Computed values

| Crystal | Space group | System | Functional | Remark | Result |
|---|---|---|---|---|---|
| c-In2O3 | - | Mg–W complex (Mg_In–W_In), net charge +2, on 6-fold In (In–O distance 2.18 Å) and 6-fold In (In–O distances 2.13 to 2.23 Å) sites | r2SCAN meta-GGA | - | Bader charge of In (one atom 2.9 Å from the defect's centre) 1.93 e; Bader charge of O (one atom 3.0 Å from the defect's centre) -1.21 e; Bader charge of In (one atom 3.2 Å from the defect's centre) 1.93 e; Bader charge of O (mean over 2 atoms 3.5 Å from the defect's centre, the lower in value of 2 sorts there) -1.33 e; Bader charge of O (one atom 3.5 Å from the defect's centre, the higher in value of 2 sorts there) -1.21 e; Bader charge of In (one atom 4.0 Å from the defect's centre) 1.94 e |
| monoclinic ZrO2 | - | substitutional Os on the Zr site (Os_Zr), charge +1, spin 3/2, about C1 symmetry, nucleus: Zr with 7 O at 2.04 to 2.35 Å, 3.38 Å from the atom with the most spin | PBEsol on HSE06 geometries | hardly checked against measurements for such a metal; the isotropic part lacks core polarization | axial ⁹¹Zr hyperfine coupling b (A∥ = a + 2b) -0.76 MHz |
| hydroxylated monoclinic HfO2(001) surface (7.6 bridging OH/nm²) | - | surface Hf atom (bonded to 6 O, and to N of the adsorbate; 1.0 Å below the adsorbate-free surface's top heavy atom; one of 2 alike) beside the adsorbed product of the step O-H* + ZrCp(NMe2)3 → O-Zr(C5H5)(NMe2)2* + HNMe2, coverage 0.95 × 10¹⁴ cm⁻² | r2SCAN ΔSCF on r2SCAN+rVV10 geometries | its lab check passed, but had no case like this; the product may have lower forms; less sure for a transition metal in a compound | core-level Hf 4f7/2 binding-energy shift (relative to the substrate's own line) 0.08 eV; initial-state part of the Hf 4f7/2 shift (relative to the substrate's own line) 0.02 eV; final-state (screening) part of the Hf 4f7/2 shift (relative to the substrate's own line) 0.06 eV |
| amorphous SiO2 with 4.1 OH per nm² | - | band of the O-H stretch of OH bonded to Si (2 modes per cell) at the reacting site before the step O-H* + SiMe3(OMe) → O-SiMe2(OMe)* + CH4, 1.5 nm² cell | rev-vdW-DF2 | such values missed their lab check in r2SCAN+rVV10; one small patch, and a learned potential made the glass | harmonic wavenumber (intensity-weighted mean) 3718 cm-1 |
| a-Al2O3 functionalized with OH at 7.2 groups/nm² | - | O atom (bonded to C and Hf; one of 3 alike) of intact adsorbed Hf(OEt)4, coverage 0.45 × 10¹⁴ cm⁻² | r2SCAN ΔSCF on r2SCAN+rVV10 geometries | not checked against measurements; one small patch, and a learned potential made the glass; the surface is metastable, as it has a lower form; a bond of the surface opens | core-level O 1s binding-energy shift (relative to O bonded to C and Hf in gaseous Hf(OEt)4, a mean over 4 such atoms) -1.23 eV; initial-state part of the O 1s shift (relative to O bonded to C and Hf in gaseous Hf(OEt)4, a mean over 4 such atoms) -0.40 eV; final-state (screening) part of the O 1s shift (relative to O bonded to C and Hf in gaseous Hf(OEt)4, a mean over 4 such atoms) -0.83 eV |
| gaseous LaCp2 | - | name: bis(cyclopentadienyl)lanthanum | binary-encounter-Bethe (BEB) theory on G0W0 levels//ωB97X-D3(BJ) | not checked against measurements | electron-impact ionization rate coefficient (Maxwellian electrons, kT = 2 eV) 6.2e-15 m³/s; electron-impact ionization rate coefficient (Maxwellian electrons, kT = 3 eV) 2.3e-14 m³/s; electron-impact ionization rate coefficient (Maxwellian electrons, kT = 5 eV) 8.3e-14 m³/s; electron-impact ionization rate coefficient (Maxwellian electrons, kT = 10 eV) 3e-13 m³/s |
| sinoite (Si2N2O) | - | F–F complex (F_O–F_O), charge -1, spin 1/2, about Cs symmetry, nucleus: Si with 3 N at 1.77 to 1.80 Å and 2 F at 1.89 to 1.91 Å, with the most spin, mean of 2 alike | r2SCAN on HSE06 geometries | this charge is never the stable one | net spin on the atom (in its Voronoi cell) 0.259 electrons |
| amorphous oxide of Ga and Zn in the atomic ratio 1:2 | - | O atom (bonded to 4 Zn; 2.70 Å from the defect) at an O vacancy holding one H (charge +1; as H on metal; the missing O was bonded to 1 Ga and 3 Zn; nearest metals Ga at 1.7 Å, Zn at 2.2 Å, Zn at 2.3 Å, Zn at 2.6 Å and Zn at 3.4 Å) | r2SCAN meta-GGA | not checked against measurements; a learned potential made the glass; without the cell's charged background, about 0.2 eV higher per unit of positive charge; with the core hole its sign may differ | initial-state O 1s binding-energy shift (relative to its element's mean in the defect-free film) -0.24 eV; initial-state O 1s binding-energy shift (relative to the same atom without the defect) 0.46 eV |
| Si0.5Ge0.5(100), with OH on each dimer's Si and H on its Ge, on alternate sides of the row | - | band of the O-H stretch of OH bonded to Si (2 modes per cell) at the reacting site before the step O-H* + Hf(NMe2)4 → O-Hf(NMe2)3* + HNMe2, cell covering 1.2 square nanometres | r2SCAN+rVV10 | one random arrangement of the alloy | harmonic wavenumber (intensity-weighted mean) 3802 cm-1; anharmonic wavenumber (Morse estimate) 3613 cm-1; harmonic wavenumber with D in place of H 2768 cm-1 |
| Ge(100)-(2×1), with one OH and one H on each dimer, and every OH on the same side of the row | - | surface O atom (bonded to Ge, and to Zr of the adsorbate; level with the adsorbate-free surface's top heavy atom) beside the adsorbed product of the step O-H* + ZrCp(NMe2)3 → O-Zr(C5H5)(NMe2)2* + HNMe2, coverage 0.78 per nm² | PBEsol ΔSCF on r2SCAN+rVV10 geometries | its lab check passed, but had no case like this; the product may have lower forms | core-level O 1s binding energy (from the vacuum level of the adsorbate-free surface, calibrated to one measured line) 534.75 eV |
| amorphous phase of SnO2 | - | one triplet O2 molecule, at the migration bottleneck of one glass model, centred 1.37 Å from the nearest atom before gas insertion, tightest contact 2.18 Å from guest O to host Sn | rev-vdW-DF2 on r2SCAN+rVV10 geometries | not checked against measurements; a learned potential made the glass; bonds of the glass change; the search can miss sites where the gas takes an electron or reacts; what the saddle joins is unconfirmed; the barrier is only a lower bound for its path; the gas is partly an ion, which semilocal DFT favours; some of the gas's spin passes to the glass; a lower path may be missing | barrier to permeation (highest point of the easiest path through the glass, relative to the free gas) 4.51 eV; barrier to diffusion (highest point of the easiest path through the glass, relative to the lowest site) 2.69 eV |
| Cu | Fm-3m | ordered alloy with Rh on 1 of 16 Cu sites, neutral Cu15Rh cell of symmetry Im-3m, in tension along [110], other stresses relaxed | r2SCAN meta-GGA | not checked against measurements; earlier instabilities weren't tested | ideal tensile strength (first peak of the true stress) 5.73 GPa; engineering tensile strain at the peak stress 7.5 %; change in the ideal tensile strength from the pure host's 5.4 % |